DFT results

an O vacancy in amorphous In-Zn oxide (In:Zn = 1:5), 150-atom sample no. 2
functional: r2SCAN
remark: a learned potential made the glass; not checked against measurements
mean relative energy of all O-site configurations, each locally relaxed only, vs. the lowest-energy structure found, charge +2: 2.07 eV
site-to-site standard deviation of the energy across all O sites, charge state +2, local relaxation only: 0.76 eV

Ir(111) (clean surface), surface Ir atom (bonded to H and 9 Ir; level with the adsorbate-free surface's top heavy atom; one of 6 alike) beside reacted RuCp2 (split into C10H8Ru (on Ir) and 2 × H (on Ir)), adsorbed at an areal density of 0.98/nm²
functional: RPBE ΔSCF on r²SCAN+rVV10 geometries
remark: its lab check passed, but had no case like this; other products may be lower
BE(Ir 4f7/2) relative to the Fermi edge with single-line experimental calibration: 60.34 eV
Ir 4f7/2 CLS relative to the substrate component: -0.47 eV